According to optB86b-vdW on r2SCAN geometries, dissolved Si in RhAl in Pm-3m (rich limits set by the pure elements or spontaneous vacancies, ignoring other compounds) (remark: the same calculation in r2SCAN missed its lab check) has an equilibrium activation energy Q for diffusion via Al vacancies in the Rh-rich limit, measured from its lowest-energy site of 1.79 eV and a Q (V_Al mechanism, equilibrium, Al-rich, from the most stable site) of 3.52 eV.